Calculated properties

formula & symmetry & functional & E$_f$ [eV atom⁻¹] \\
\hline
monoclinic Cl$_2$NbS$_2$ & #12 & BEEF-vdW & -1.1 \\